At the r2SCAN level, tetragonal HgBeSe2 [I-42d, no. 122] (temperature: 300, carriers: holes, doping: 19) shows a ratio of the best axis's peak power factor with holes at 300 K by AMSET to the worst axis's at that doping of 1.2, a peak figure of merit with holes at 300 K for an assumed lattice of 0.28, a holes' deformation potential of 1.5 eV, an electronic permittivity, as AMSET was given it of 7.9 and a static permittivity, as AMSET was given it of 15.5.